Computed values

At the HSE level, Mg2 N2 Sr1 (P-3m1) shows a calculated band gap of 2.91 eV.

At the r²SCAN level, Ag3 Mg1 Zn1 (C2/c) shows a Vzz(Mg) of 0.21 ×10²¹ V/m², a magnesium electric field gradient (EFG) asymmetry parameter of 0.33, a Mg NQCC (absolute value) of 0.990 MHz, a highest nuclear quadrupole resonance frequency of magnesium of 0.291 MHz, a Vzz(Zn) of 0.80 ×10²¹ V/m² and a zinc electric field gradient (EFG) asymmetry parameter of 0.39.

According to r²SCAN, Ag1 Au1 Ca2 P2 (P-6m2) has a mean Bader atomic volume of calcium of 13.5 Å3, a mean Bader atomic volume of silver of 22.0 Å3, a mean Bader atomic volume of gold of 25.4 Å3 and a mean Bader atomic volume of phosphorus of 25.2 Å3.

According to r²SCAN+rVV10, C11H17Br2InN4OS (P-1) has a mean Bader atomic volume of nitrogen of 12.2 Å3, a mean Bader atomic volume of hydrogen of 6.2 Å3, a mean Bader atomic volume of indium of 14.3 Å3, a mean Bader atomic volume of carbon of 9.5 Å3, a mean Bader atomic volume of oxygen of 14.0 Å3 and a mean Bader atomic volume of sulfur of 28.7 Å3.